Calculated properties

| Crystal | Symmetry | System | Theory | Remark | Result | observed |
|---|---|---|---|---|---|---|
| orthorhombic ordered Sn0.5Si0.25Ge0.25 | Imm2 | - | GFN1-xTB (tight binding) | - | aggregate compressional wave velocity V_P 4.319 km s⁻¹; speed of sound (shear waves, polycrystal) 2.078 km s⁻¹; Debye temperature derived from elastic moduli 229.6 K | - |
| MoWNb | - | slab model of the (010) surface, about 9 Å thick (on the ordered crystal's own axes), with Co for the outermost Mo | PBE | - | DOS near E_F (about ±0.2 eV) 1.044 states/eV per atom; degree of spin polarisation around E_F -1.55 %; maximum atom-resolved spin moment 0.899 μ_B | - |
| cubic germanium(II) telluride(100) slab | - | 12.0 Å film | MACE-MPA-0 (machine-learned potential) | doubtful: the cells may differ in a second way, such as a distortion that only some of them made, so their differences needn't come from the stated change | E_surf 0.09 J m⁻² | - |
| SnCSi10 | C222 | - | PET-OMAD-S (machine-learned potential) | - | incompressibility 94 GPa | - |
| Hf2TiC3 | P-3m1 | - | r²SCAN | - | lattice parameter a 3.216 angstrom; unit cell dimension c 7.844 angstrom | - |
| orthorhombic titanium(IV) oxide(010) slab | Pnma | 9.2 Å film | LDA | - | conduction band minimum below the vacuum level 4.60 eV | TiO2 (phase not stated): electron affinity 4.2 eV (approximate, solar cell photoanode) |
| trigonal ZnCd2Te3(11-20) slab | P3m1 | 9.2 Å film | LDA | - | valence band maximum below the vacuum level 5.51 eV | - |
| tetragonal Hf5CN4(110) slab | I4/m | 15.3 Å film | PBE | - | E_surf 2.05 J m⁻² | - |